| Compound | Symmetry | Method | Result |
|---|---|---|---|
| CuYP | #187 | PET-OMat-S (machine-learned potential) | shear modulus (Hill average) 75.89 GPa; Young's modulus (Hill average) 183.2 GPa; elastic constant C11 233.8 GPa; elastic constant C12 74.02 GPa; elastic constant C13 44.35 GPa; elastic constant C33 166.2 GPa |
| Cd$_{2}$RbCsAs$_{2}$ | #99 | DFT-PBEsol | shear modulus (Hill average) 13.82 GPa; Young's modulus (Hill average) 34.19 GPa; elastic constant C11 58.39 GPa; elastic constant C12 10.24 GPa; elastic constant C13 11.94 GPa; elastic constant C33 24.50 GPa |
| BiSr$_{2}$SbO$_{2}$Te$_{3}$ | #8 | MACE-MPA-0+D3(BJ) (machine-learned potential) | shear modulus (Hill average) 21.06 GPa; Young's modulus (Hill average) 53.27 GPa; highest zone-centre vibration of the computed cell 568.5 cm⁻¹; energy of mixing from Sr2Bi2O2Te3 and Sr2Sb2O2Te3 in the C2/m structure -3.508 meV/atom; Poisson's ratio (Hill average) 0.265; longitudinal speed of sound in a polycrystal 3.223 km/s |
| Zr$_{2}$Hf$_{5}$N$_{2}$ | #12 | PET-OMat-S (machine-learned potential) | shear modulus (Hill average) 62.22 GPa; Young's modulus (Hill average) 161.0 GPa; Poisson's ratio (Hill average) 0.293; longitudinal speed of sound in a polycrystal 4.371 km/s; transverse speed of sound in a polycrystal 2.363 km/s; elastic Debye temperature 298.2 K |
| TlSe-type InKS$_{2}$ | - | PET-OMAD-S (machine-learned potential) | shear modulus (Hill average) 13.58 GPa; Young's modulus (Hill average) 34.49 GPa; elastic constant C11 44.52 GPa; elastic constant C12 10.26 GPa; elastic constant C13 8.13 GPa; elastic constant C33 93.11 GPa |
| AuNiTi$_{2}$ | #99 | SevenNet-0 (machine-learned potential) | shear modulus (Hill average) 24.43 GPa; Young's modulus (Hill average) 69.36 GPa; elastic constant C11 146.3 GPa; elastic constant C12 141.0 GPa; elastic constant C13 124.3 GPa; elastic constant C33 240.8 GPa |
| GaAl$_{3}$Mn$_{4}$Ir$_{4}$Fe$_{4}$ | #215 | MACE-MPA-0 (machine-learned potential) | shear modulus (Hill average) 56.68 GPa; Young's modulus (Hill average) 153.2 GPa; highest zone-centre vibration of the computed cell 335.6 cm⁻¹; energy of mixing from FeIrMnGa and FeIrMnAl in the F-43m structure 1.233 meV/atom; Poisson's ratio (Hill average) 0.351 |
| KNaTl2O2 | Cm | SevenNet-l3i5 (machine-learned potential) | shear modulus (Hill average) 8.94 GPa; Young's modulus (Hill average) 23.25 GPa; Poisson's ratio (Hill average) 0.301; longitudinal speed of sound in a polycrystal 2.294 km/s; transverse speed of sound in a polycrystal 1.225 km/s; elastic Debye temperature 142.5 K |
| ZrMgK$_{2}$Se$_{3}$S | #6 | DFT-PBEsol | shear modulus (Hill average) 25.31 GPa; Young's modulus (Hill average) 63.52 GPa; highest zone-centre vibration of the computed cell 280.6 cm⁻¹; energy of mixing from K2MgZrS4 and K2MgZrSe4 in the P2/m structure 0.948 meV/atom; Poisson's ratio (Hill average) 0.255; longitudinal speed of sound in a polycrystal 4.459 km/s |
| Sr$_{2}$SiGeH$_{12}$ | #166 | DFT-PBEsol | shear modulus (Hill average) 24.30 GPa; Young's modulus (Hill average) 61.95 GPa; elastic constant C11 86.32 GPa; elastic constant C12 22.97 GPa; elastic constant C13 10.82 GPa; elastic constant C33 161.0 GPa |
| BaSrAg2Sb2Se6 | Pm | PET-OMat-S+D3(BJ) (machine-learned potential) | shear modulus (Hill average) 16.70 GPa; Young's modulus (Hill average) 44.00 GPa; highest zone-centre vibration of the computed cell 174.8 cm⁻¹; energy of mixing from BaAgSbSe3 and SrAgSbSe3 in the P21/m structure 4.005 meV/atom; Poisson's ratio (Hill average) 0.317; longitudinal speed of sound in a polycrystal 3.199 km/s |
| Ag$_{3}$K$_{3}$Sb$_{2}$ | #166 | vdW-DF3-opt2 | shear modulus (Hill average) 11.58 GPa; Young's modulus (Hill average) 29.74 GPa; elastic constant C11 40.83 GPa; elastic constant C12 13.65 GPa; elastic constant C13 13.83 GPa; elastic constant C33 42.66 GPa |